Simulation summary

At the HSE06 + SOC level, electrons in the conduction band of Ag2S in Cmcm, orthorhombic shows a 300 K Seebeck coefficient when doped to 1e+18 carriers per cubic centimeter of -403 uV/K, a 300 K Seebeck coefficient when doped to 1e+19 carriers per cubic centimeter of -213 uV/K, a 300 K Seebeck coefficient when doped to 1e+20 carriers per cubic centimeter of -73 uV/K and a 300 K Seebeck coefficient when doped to 1e+21 carriers per cubic centimeter of -38 uV/K.
According to HSE06 + SOC, Sr3Mg2Cu2Sb4 in P-3m1, trigonal has a relaxation-time-normalized electrical conductivity of the undoped crystal at 300 K of 1.9e-05 ×10¹⁸ per Ω m s, a relaxation-time-normalized electrical conductivity of the undoped crystal at 600 K of 0.018 ×10¹⁸ per Ω m s and a relaxation-time-normalized electrical conductivity of the undoped crystal at 900 K of 0.22 ×10¹⁸ per Ω m s.